DFT results

crystal; case; functional; average effective coordination number of N; average bond length of N [Å]
rock salt GaN with Zn on 4.17% of the cation sites and Sn on 4.17% of the cation sites; stress-free, one quasi-random Ga44Zn2Sn2N48 cell; r²SCAN+rVV10; 5.9; 2.114
Zn-W co-doped h-BN-like GaN (6.25% Zn, 2.08% W of cation sites), constrained to be planar; cell and ions relaxed to zero stress, single Ga44Zn3WN48 SQS cell; r²SCAN+rVV10; 3.5; 1.939
layered hexagonal (held flat) GaN with Mg on 8.33% of the cation sites and Ti on 8.33% of the cation sites; clamped to the wurtzite phase's (0001) plane at 0% biaxial strain, one quasi-random Ga40Mg4Ti4N48 cell; r²SCAN+rVV10; 3.2; 1.866
Be-Ge co-doped h-BN-like AlN (4.17% Be, 4.17% Ge of cation sites), constrained to be planar; cell and ions relaxed to zero stress, single Al44Be2Ge2N48 SQS cell; r²SCAN+rVV10; 4.6; 1.935